* Mg5Y(10-10) surface in R32, 6.4 Å thick: PET-MAD-S 1.6 (machine-learned potential) surface energy 0.68 J/m2
* CrAs2 (chromium diarsenide) in C2/m, (100) slab, 11.5 Å thick: r2SCAN (remark: doubtful: it includes the strain energy of another functional's geometry) surface energy 0.64 J/m2
* BiIn3S6(010) surface in P2_1/m, 3.9 Å thick: r2SCAN surface energy 0.30 J/m2
* YRh2Zn4 in P42/mnm, (001) surface, 10.3 Å film: r2SCAN surface energy 1.40 J/m2